Calculated properties

tetragonal BaHfN2 (P4/nmm, tetragonal) was studied in DFT-r2SCAN, where its ΔE_f equals -1.6 eV atom⁻¹.

CTAS (Ca3Al3TaSi2O14) was studied in DFT-HSE06, where its ΔE_f equals -3.2 eV atom⁻¹.

Within r²SCAN+rVV10, MgIn2O4 (Imma) is found to have a ΔE_f of -2.2 eV atom⁻¹.

NdNi2Sb2 (P4/nmm) was studied in DFT-r2SCAN, where its ΔE_f equals -0.7 eV atom⁻¹.

Within r²SCAN+rVV10, hexagonal ordered CdSe0.2S0.8 (P6_3mc, hexagonal) (non-spin-polarized) is found to have a ΔE_f of -0.8 eV atom⁻¹.

Within DFT-HSE06, orthorhombic Ba2WO5 (Pnma, orthorhombic) is found to have a ΔE_f of -2.7 eV atom⁻¹.

Within DFT-HSE06, LaP3O9 (C2221) is found to have a ΔE_f of -2.7 eV atom⁻¹.

tetragonal Ba3Mo2O7 (I4/mmm, tetragonal) was studied in r²SCAN+U, where its ΔE_f equals -2.7 eV atom⁻¹.

Within DFT-HSE06, tetragonal Sr3GeO5 (P4/ncc, tetragonal) is found to have a ΔE_f of -2.6 eV atom⁻¹.

Within r²SCAN+rVV10, tetragonal Li2Sr3Nb4O13 (I4/mmm, tetragonal) is found to have a ΔE_f of -3.1 eV atom⁻¹.

rhombohedral ordered Cd0.5Zn0.5Se0.5S0.5 (R3m, rhombohedral) was studied in DFT-r2SCAN, where its ΔE_f equals -0.8 eV atom⁻¹.

Within DFT-r2SCAN, orthorhombic P4ON6 (Pnnm, orthorhombic) is found to have a ΔE_f of -0.7 eV atom⁻¹.

TaNb3Ga2C2 (P3m1) was studied in DFT-r2SCAN, where its ΔE_f equals -0.6 eV atom⁻¹.

Within DFT-r2SCAN, rhombohedral Sc2NS (R-3m, rhombohedral) is found to have a ΔE_f of -2.1 eV atom⁻¹.

Within DFT-r2SCAN, monoclinic Zn3Ta2O8 (C2/c, monoclinic) is found to have a ΔE_f of -2.4 eV atom⁻¹.

orthorhombic K2Ag2In (Immm, orthorhombic) was studied in DFT-r2SCAN, where its ΔE_f equals 0.0 eV atom⁻¹.

Within DFT-r2SCAN, YB6 (Pm-3m) is found to have a ΔE_f of -0.5 eV atom⁻¹.

monoclinic Y4Ga2O (P2_1/m, monoclinic) was studied in DFT-PBEsol, where its ΔE_f equals -1.2 eV atom⁻¹.

Within DFT-r2SCAN, Sc4AsS3 (I4/mmm) is found to have a ΔE_f of -2.0 eV atom⁻¹.

Within DFT-r2SCAN, cubic ordered VW0.5Mo0.5 (F-43m, cubic) is found to have a ΔE_f of -0.1 eV atom⁻¹.

Within r²SCAN+rVV10, scheelite-type CaWO4 is found to have a ΔE_f of -2.9 eV atom⁻¹. Measurements on it find a formation enthalpy of -2.8 eV/atom (298 K).

Within DFT-r2SCAN, tetragonal PtAu3Ga2 (P4/mmm, tetragonal) is found to have a ΔE_f of -0.2 eV atom⁻¹.

Within DFT-PBEsol, rhombohedral ordered Ta0.5Nb0.5C (R-3m, rhombohedral) is found to have a ΔE_f of -0.7 eV atom⁻¹.

Within DFT-r2SCAN, baddeleyite-type NbON is found to have a ΔE_f of -2.0 eV atom⁻¹.

hexagonal Zr5Pb3Te (P6_3/mcm, hexagonal) was studied in DFT-r2SCAN, where its ΔE_f equals -0.5 eV atom⁻¹.

hexagonal ScCo3B2 (P6/mmm, hexagonal) was studied in DFT-r2SCAN, where its ΔE_f equals -0.5 eV atom⁻¹.

Within r²SCAN+rVV10, orthorhombic Ru3PdGa4 (Pmmm, orthorhombic) is found to have a ΔE_f of -0.5 eV atom⁻¹.

cubic BaFeO3 was studied in r²SCAN+U, where its ΔE_f equals -2.2 eV atom⁻¹.

monoclinic HfMo2O8 (C2/c, monoclinic) was studied in DFT-HSE06, where its ΔE_f equals -2.4 eV atom⁻¹.

Within DFT-r2SCAN, quaternary Heusler MnCoNiSn (F-43m, cubic) is found to have a ΔE_f of -0.2 eV atom⁻¹.

Within DFT-r2SCAN, rhombohedral Ta3C2 (R-3m, rhombohedral) is found to have a ΔE_f of -0.7 eV atom⁻¹.

monoclinic MgMnF5 (C2/c, monoclinic) was studied in r²SCAN+U, where its ΔE_f equals -3.1 eV atom⁻¹.